Computed values

Formula, Symmetry, Method, Result
HfZr2MoN4, C2, MACE-MPA-0 (machine-learned potential), lowest ω_opt(Γ) (< 0 if imaginary) -77.13 cm⁻¹
K1 Li3 O12 Ta4, Im-3, DFT-PBEsol, lowest ω_opt(Γ) (< 0 if imaginary) 55.28 cm⁻¹; mean electronic dielectric constant ε∞ 5.595; long-wavelength index of refraction (isotropic average) 2.365; ne − no 0.000
Al2 Rh2 Si1, P-3m1, DFT-HSE06, lowest ω_opt(Γ) (< 0 if imaginary) 194.6 cm⁻¹
Cd1 Cu2 O2 Se2 Sr2, I4/mmm, MACE-MPA-0 (machine-learned potential), lowest ω_opt(Γ) (< 0 if imaginary) -36.16 cm⁻¹